Simulation summary

ωB97M-V//ωB97X-D3(BJ) predicts that gaseous PhNO2 (name: nitrobenzene) has a vertical IP of 10.02 eV, an adiabatic IE of 9.77 eV and an adiabatic electron affinity (AEA) of 1.06 eV.